orthorhombic CrNiPt (space group Imm2) by r2SCAN meta-GGA => density 13.03 g/cm³, energy above competing phases 104 meV/atom, cohesive energy 4.82 eV/atom, states at Fermi level 0.90 per eV per atom
orthorhombic LiV2O5 (space group Cmc2_1) by r2SCAN+U+rVV10 (remark: the magnetic order is undecided) => net moment 0.12 μB per atom
BaMgZnAs2 (space group P42/mmc) by HSE06 hybrid DFT => theoretical band gap 0.89 eV
beta-tridymite-type beryllium fluoride (space group P6_3/mmc) by HSE06 hybrid DFT => theoretical least direct gap 9.92 eV
orthorhombic Be2B2O5 (space group Ccc2) by DD-r2SCANH => excess of the least direct gap over the band gap by DD-r2SCANH 0.20 eV
orthorhombic NaCuTe (space group Pnma) by r2SCAN meta-GGA => electronic permittivity by r2SCAN 8.41
orthorhombic MnCrS2 (space group Pmc2_1) by r2SCAN+rVV10 => volume 20.2 Å³ per atom
rhombohedral Y2Cu3Zn14 (space group R-3m), no spin by r2SCAN meta-GGA => energy of formation -0.30 eV per atom
triclinic N2IO6Br (space group P1) by r2SCAN+D4 => energy of formation -0.15 eV per atom
NaCuMn2O6 (space group P63/mcm) by r2SCAN+rVV10 => volume 11.8 Å³ per atom
orthorhombic Pd9In (space group Amm2) by DFT (PBE) => density 11.27 g/cm³, energy above competing phases 28 meV/atom, cohesive energy 3.73 eV/atom, states at Fermi level 2.06 per eV per atom
hexagonal LiSr2Mg2N3 (space group P6_3/mmc) by PBEsol, quasi-harmonic to first order => mean linear thermal expansion at 300 K by PBEsol 15.1 10⁻⁶/K, mean linear thermal expansion from 300 to 1000 K by PBEsol 16.8 10⁻⁶/K, mean Grüneisen parameter at 300 K by PBEsol 1.62